compound	symmetry	theory	result
orthorhombic ordered Mg₀.₅Zn₀.₅O	Pna2₁	r²SCAN with independent particles and HSE06's gap, at 589 nm	birefringence at 589 nm, if that lies below the direct gap 0.012; refractive index at 589 nm, if that lies below the direct gap 1.80
hexagonal RbPbIO₆	P6₃22	r²SCAN with independent particles and HSE06's gap, at 589 nm	birefringence at 589 nm, if that lies below the direct gap 0.117; refractive index at 589 nm, if that lies below the direct gap 1.83
alpha-Cu(IO₃)₂	-	r²SCAN+U with independent particles and r²SCAN+U's gap, at 589 nm	birefringence at 589 nm, if that lies below the direct gap 0.335; refractive index at 589 nm, if that lies below the direct gap 2.34
orthorhombic YGaN₂	Pna2₁	r²SCAN with independent particles and HSE06's gap, at 589 nm	birefringence at 589 nm, if that lies below the direct gap 0.080; refractive index at 589 nm, if that lies below the direct gap 2.44
garnet-type La₃Sc₂Ga₃O₁₂	-	an independent-particle absorption spectrum (r²SCAN, shifted to HSE06's gap)	birefringence at 589 nm, if that lies below the direct gap 0.000; refractive index at 589 nm, if that lies below the direct gap 1.97; computed height of the onset of absorption above the band gap 0.06 eV; birefringence at 589 nm 0.000; refractive index at 589 nm 1.966
monoclinic CsAlS₂	C2/c	r²SCAN+rVV10 with independent particles and HSE06's gap, at 589 nm	birefringence at 589 nm, if that lies below the direct gap 0.002; refractive index at 589 nm, if that lies below the direct gap 2.04
rhombohedral Ca₃Al₂O₆	R3̄	r²SCAN+rVV10 with independent particles and HSE06's gap, at 589 nm	birefringence at 589 nm, if that lies below the direct gap 0.019; refractive index at 589 nm, if that lies below the direct gap 1.73
orthorhombic Mg₂PN₃	Cmc2₁	r²SCAN with independent particles and HSE06's gap, at 589 nm	birefringence at 589 nm, if that lies below the direct gap 0.016; refractive index at 589 nm, if that lies below the direct gap 1.99